First-principles data

crystal  method  remark  result
MgSe/InAs0.4375P0.5625 on InP(110)  HSE06 with spin–orbit coupling  -  hole barrier from the first layer into the second -1.695 eV; calculated first layer's gap 3.533 eV; calculated second layer's gap 0.919 eV
tetragonal Nb$_5$Si$_3$(101)/tetragonal Mo$_5$Si$_3$(101) junction  r2SCAN+rVV10  -  work of separation 5.71 J/m²; shortest distance across 2.50 Å; contact potential -0.74 eV
rock-salt MgO(100)/rhombohedral Sb$_2$Te$_2$Se(0001) junction  r2SCAN+rVV10  -  work of separation 0.33 J/m²; shortest distance across 3.34 Å; interface dipole -0.33 eV
P63/mmc Ru(10-10) on Cmc21 Bi2GeO5(110)  r2SCAN+rVV10  this method failed a lab check: work of separation  work of separation 1.76 J/m²
I4/mcm TiSb2(110) on P4mm BaTiO3(100)  r2SCAN+rVV10  this method failed a lab check: work of separation  work of separation 0.84 J/m²
Fm-3m LaSe(100) on P63/mmc CuScO2(10-10)  r2SCAN+rVV10  this method failed a lab check: work of separation  work of separation 0.92 J/m²
Fd-3m Ge(111) on I-42d AgAlSe2(110)  r2SCAN+rVV10 with HSE06 band edges  -  valence offset (film less substrate) 1.32 eV; conduction offset (film less substrate) -0.32 eV
tetragonal SnO(001) covered by tetragonal TlAlF$_4$(001)  r2SCAN+rVV10 with HSE06 band edges  -  valence offset (film less substrate) -2.74 eV; conduction offset (film less substrate) 2.28 eV